At the VASP (PBE, k-mesh) level, the OV⁰ defect in cubic SiC shows a zero-phonon energy E_ZPL of 1.070 eV, a radiative lifetime of 66.8 ns and a Stark difference dipole along z of -1.16 D.
According to VASP (PBE, k-mesh), SV⁰ in 3C-SiC with cap Sn at (−2, −2, +2)% strain has a zero-phonon energy E_ZPL of 0.6513 eV, a radiative lifetime of 611 ns and a Stark difference dipole along z of -1.42 D.